Simulation summary

HSE06 at r2SCAN's lattice predicts that Cd on Ga's site next to interstitial H in wurtzite GaN (space group P63mc) (charge 0, Cs symmetry) has a H-N bond distance at the defect site of 1.025 angstrom and a d(H···N) from the defect H to the closest acceptor it faces of 2.194 angstrom.
r²SCAN gives Hᵢ–Mg_Si in β-N₄Si₃ (charge state -1, C1 symmetry) (remark: further local modes may be missing) a H-N bond distance at the defect site of 1.044 angstrom, a d(H···N) from the defect H to the closest acceptor it faces of 1.734 angstrom and a total magnetic moment (spin contribution) of 0 μB.
PBEsol at r2SCAN's lattice predicts that Li on Al's site next to interstitial H in wurtzite AlN (space group P63mc) (charge 0, Cs but nearly C3v symmetry) has a H-N bond distance at the defect site of 1.027 angstrom, a d(H···N) from the defect H to the closest acceptor it faces of 2.533 angstrom and a Li-H bond distance at the defect site of 1.824 angstrom.